First-principles data

Within r2SCAN, wurtzite-derived Zn3WN4(110) surface (Zn termination above N and Zn) is found to have a calculated surface gap of 2.99 eV.
cubic potassium antimonide(100) surface (half a layer of K termination above KSb) was studied in r2SCAN+rVV10, where its calculated surface gap equals 0.45 eV.
Within r2SCAN, Sr2CrN3(010) surface [P-1] (Sr termination above N) (remark: The ionisation energy lies outside the usual range, so it may be wrong) is found to have a calculated surface gap of 0.36 eV.
gallium vanadate(100) surface [I-4] (O termination above O and GaV) was studied in r2SCAN, where its calculated surface gap equals 3.36 eV.
The (110) surface of Cs3CoBr5 [I4/mcm] (ending in half a plane of Cs2Br2 over Cs) was studied in r2SCAN+U+rVV10, where its calculated surface gap equals 2.77 eV.
The (100) surface of Sr2Sb2O5 [Pnma] (ending in O over 2 Sb) was studied in r2SCAN, where its calculated surface gap equals 2.57 eV.
Within r2SCAN, ternary skutterudite Rh2Ge3Se3(10-11) surface (half a layer of Ge2Se2 termination above GeSe2, Ge, 4 Rh, Ge, GeSe2, Ge2Se2 and GeSe2) is found to have a calculated surface gap of 0.00 eV.
The (11-20) surface of ZnZr(SO4)3 [R3c] (ending in 4 O over S and S) was studied in r2SCAN, where its calculated surface gap equals 2.89 eV.